Q: What does r2SCAN+rVV10 give for Sr4PdAu in C2/c?
A: The DOS at the Fermi level (SOC included) is 0.71 per eV per atom.

Q: What does r2SCAN meta-GGA give for Sr3Ir3Si2 in Pnma?
A: The ρλ along the worst axis is 65.3 ×10⁻¹⁶ Ω m².

Q: What does r2SCAN+U give for Co3V2O8 (cobalt orthovanadate) in Cmc2_1?
A: The effective electron mass in the a direction is 2.8 m_0, the effective electron mass in the b direction is 6.2 m_0 and the electron m* (∥ c) is 9.3 m_0.

Task: estimate the r2SCAN meta-GGA result for ZrPd8Sn2 in C2/m.
Answer: average volume of zirconium atoms by Bader partitioning 12.7 Å3, average volume of palladium atoms by Bader partitioning 17.0 Å3 and average volume of tin atoms by Bader partitioning 16.0 Å3

Q: What does r2SCAN meta-GGA give for PdAu2Zn in I4/mmm?
A: The principal EFG component Vzz at the Pd site is -6.14 ×10²¹ V/m², the η of the EFG at Pd is 0.67, the Pd quadrupolar coupling constant CQ (absolute value) is 97.9 MHz, the max. NQR freq. (Pd) is 27.4 MHz, the principal EFG component Vzz at the Zn site is -0.18 ×10²¹ V/m² and the η of the EFG at Zn is 0.00.

Q: What does r2SCAN+rVV10 give for Fr3TlAs2 in Ibam?
A: The E_hull is 21 meV atom⁻¹, the density is 6.67 g/cc and the heat of formation with spin-orbit effects included is -0.436 eV/atom.

Task: estimate the r2SCAN+U result for CaMnSiO4 in Cmcm.
Answer: E_hull 44 meV atom⁻¹ and density 3.58 g/cc
As measured, CaMnSiO4 (glaucochroite, orthorhombic, Pnma) has a density of 3.4 g/cm³.

Q: What does r2SCAN meta-GGA give for Cs2ReClF6 in C2/m?
A: The conduction-band effective mass is 7.10 m_0.

Q: What does r2SCAN+U give for USnCl6 in P-31c?
A: The magnetization M is 0.25 μ_B/atom.

Task: estimate the r2SCAN meta-GGA result for Ni7GaSi2 in I4/mmm.
Answer: Ni 3d contribution to N(EF) in states per eV per Ni atom 0.34, Ga 4s contribution to N(EF) in states per eV per Ga atom 0.029, Ga 4p contribution to N(EF) in states per eV per Ga atom 0.20 and Si 3p contribution to N(EF) in states per eV per Si atom 0.22

Q: What does r2SCAN+U give for Ti2V2O7 in P1?
A: The shear modulus G is 54.4 GPa, the Young's modulus is 142 GPa, the Poisson ratio (ν) is 0.31, the density is 3.86 g/cc, the bulk modulus (K) is 116 GPa and the universal anisotropic index is 0.83.

Task: estimate the r2SCAN meta-GGA result for Ti3Nb2Ir in Cmmm.
Answer: imaginary part of the interband dielectric function at 0.5 eV 115, imaginary part of the interband dielectric function at 0.75 eV 62, imaginary part of the interband dielectric function at 1 eV 41, imaginary part of the interband dielectric function at 1.25 eV 32, imaginary part of the interband dielectric function at 1.5 eV 27 and imaginary part of the interband dielectric function at 2 eV 28